Computed values

| Formula | Symmetry | System | Method | Result |
|---|---|---|---|---|
| orthorhombic Ge2 O6 V1 | No. 31 | - | r2SCAN+U | net moment 0.00 μB per atom |
| tetragonal Sc5 Si4 Zr1 | No. 83 | - | GGA-PBE | net moment 0.00 μB per atom |
| monoclinic Al1 Ca1 Ir1 O5 | No. 15 | - | r²SCAN | largest atomic moment 0.73 μB; magnetisation 0.00 T; lead of parallel spins over the best other order -75 meV per magnetic atom |
| orthorhombic Cr5 O12 | No. 60 | - | r2SCAN+U | density 3.71 g/cm³; energy above competing phases 15 meV/atom |
| orthorhombic Ba1 Ca1 Ge1 | No. 62 | - | r2SCAN+rVV10 | net moment 0.00 μB per atom |
| tetragonal Ir1 La1 O1 Sb1 | No. 129 | - | r²SCAN | net moment 0.00 μB per atom |
| triclinic F6 Sc1 Y1 | No. 2 | - | r²SCAN | theoretical least direct gap 6.83 eV |
| monoclinic Te3 Y1 | No. 11 | - | GGA-PBE | density 5.61 g/cm³; energy above competing phases 115 meV/atom; cohesive energy 3.67 eV/atom; states at Fermi level 0.38 per eV per atom |
| hexagonal B1 Ir4 Rh5 | No. 187 | - | r²SCAN | density 16.20 g/cm³; energy above competing phases 60 meV/atom; cohesive energy 6.24 eV/atom; states at Fermi level 1.01 per eV per atom |
| triclinic Cl13 H3 N2 Si2 | No. 1 | - | r2SCAN+D4 | volume 24.3 Å³ per atom |
| hexagonal CsMnF₃ | - | - | r2SCAN+U | net moment 0.00 μB per atom |
| (NH4)2NaCrF6 | Fm-3m | start: r²SCAN | spin-polarised G₀W₀@r2SCAN (with PBE+U's spin-orbit coupling added) | band gap by G0W0 from r2SCAN with spin-orbit coupling 6.93 eV; splitting of the conduction edge between the spins by G0W0 from r2SCAN with spin-orbit coupling 0.93 eV; margin from the conduction edge up to the lowest empty d level by G0W0 from r2SCAN with spin-orbit coupling 0.00 eV |